crystal & symmetry & system & functional & remark & result \\
\hline
m-zirconia & - & +1.5% uniaxial strain parallel to [010] & rigid-ion Morse (force field) & - & elastic strain energy 2.608 meV per atom; uniaxial normal stress (compression negative) 4.873 GPa \\
ZnSiO3 (zinc metasilicate) & C2/m & -1.5% uniaxial strain parallel to [010] & GGA-PBEsol & - & elastic strain energy 2.262 meV per atom; uniaxial normal stress (compression negative) -4.718 GPa \\
InSc6N7 & R-3m & -1% equibiaxial strain in (0001) & GGA-PBEsol & - & elastic strain energy 3.671 meV per atom; average in-plane normal stress (+ tensile, − compressive) -4.988 GPa \\
CdCl2 & R-3m & +1.5% biaxial strain in the (0001) plane, other dimensions held & LDA & - & elastic strain energy 2.759 meV per atom; average in-plane normal stress (+ tensile, − compressive) 1.221 GPa \\
HfZrS3Se & P3m1 & +1.2% biaxial strain in the (0001) plane & PBE+D3(BJ) & - & elastic strain energy 2.973 meV per atom; average in-plane normal stress (+ tensile, − compressive) 1.817 GPa \\
ScGe2SbTe5 & P3m1 & +2% biaxial strain in the (0001) plane & rev-vdW-DF2 & - & elastic strain energy 5.819 meV per atom; average in-plane normal stress (+ tensile, − compressive) 1.520 GPa \\
InBAlN3 & P2_1 & -2.4% uniaxial strain parallel to [010] & GGA-PBEsol & - & elastic strain energy 5.589 meV per atom; uniaxial normal stress (compression negative) -7.269 GPa \\
Sb2Te3 (antimony telluride) & R-3m & +1% equibiaxial strain in (0001) & r²SCAN+D4 & - & elastic strain energy 1.452 meV per atom; average in-plane normal stress (+ tensile, − compressive) 0.721 GPa \\
SnCd2SiO6 & R3 & -3.6% equibiaxial strain in (10-10) & PET-OMat-S (machine-learned potential) & - & elastic strain energy 23.56 meV per atom; average in-plane normal stress (+ tensile, − compressive) -8.922 GPa \\
MgZrO3 (magnesium zirconate) & Cm & -3.6% (001) biaxial strain, out-of-plane dimension fixed & rigid-ion Morse (force field) & - & elastic strain energy 42.06 meV per atom; average in-plane normal stress (+ tensile, − compressive) -16.50 GPa \\
antifluorite Li2S & Fm-3m & +2% biaxial strain in the (001) plane, other dimensions held & WC & - & elastic strain energy 3.767 meV per atom; average in-plane normal stress (+ tensile, − compressive) 1.873 GPa \\
SnCd2Ag4Mg & R-3m & -1% uniaxial strain parallel to [0001] & MACE-MPA-0 (machine-learned potential) & - & elastic strain energy 0.414 meV per atom; uniaxial normal stress (compression negative) -0.679 GPa \\
NbTaLi2O6 & R-3 & +2% strain along [1-100], no Poisson relaxation & GGA-PBEsol & - & elastic strain energy 3.149 meV per atom; uniaxial normal stress (compression negative) 5.200 GPa \\
SnSi3C4 & P3m1 & +1% equibiaxial strain in (0001) & PET-OMat-S (machine-learned potential) & - & elastic strain energy 3.140 meV per atom; average in-plane normal stress (+ tensile, − compressive) 4.119 GPa \\
hexagonal NiSe & P63/mmc & -2% biaxial strain in the (0001) plane & PET-OMat-S (machine-learned potential) & - & elastic strain energy 6.146 meV per atom; average in-plane normal stress (+ tensile, − compressive) -3.205 GPa \\
rock-salt strontium sulfide & - & +1.2% equibiaxial strain in (110) & GGA-PBE & - & elastic strain energy 2.283 meV per atom; average in-plane normal stress (+ tensile, − compressive) 1.156 GPa \\
Ti3VO8 & Cm & -3% biaxial strain in the (001) plane, other dimensions held & MACE-MPA-0+D3(BJ) (machine-learned potential) & - & elastic strain energy 27.77 meV per atom; average in-plane normal stress (+ tensile, − compressive) -13.24 GPa \\
BiFeO3 (bismuth ferrite) & R3c & -0.5% equibiaxial strain in (0001) & PET-OMat-S (machine-learned potential) & not the ground state & elastic strain energy 0.584 meV per atom; average in-plane normal stress (+ tensile, − compressive) -1.457 GPa \\
Lu2TaNbO8 & Immm & +2.4% uniaxial strain along [001], other dimensions held & GGA-PBEsol & - & elastic strain energy 6.378 meV per atom; uniaxial normal stress (compression negative) 6.828 GPa \\
Nb2AsP & Imm2 & +3.6% shear strain between [100] and [010] & GGA-PBE & - & elastic strain energy 11.88 meV per atom; shear stress component 6.266 GPa \\
SbFeSe3 & R3 & +1.6% uniaxial strain parallel to [11-20] & SevenNet-0 (machine-learned potential) & - & elastic strain energy 0.908 meV per atom; uniaxial normal stress (compression negative) 0.843 GPa \\
cubic zinc sulfide & - & -2% equibiaxial strain in (001) & GGA-PBEsol & - & elastic strain energy 4.752 meV per atom; average in-plane normal stress (+ tensile, − compressive) -1.995 GPa \\
TaAgCs2S4 & Fddd & +3% strain along [001], no Poisson relaxation & MACE-MPA-0 (machine-learned potential) & - & elastic strain energy 2.269 meV per atom; uniaxial normal stress (compression negative) 0.682 GPa \\
Ni3Ru3Fe2 & Pmmm & +2.4% strain along [010], no Poisson relaxation & PET-OMat-S (machine-learned potential) & - & elastic strain energy 6.372 meV per atom; uniaxial normal stress (compression negative) 6.864 GPa \\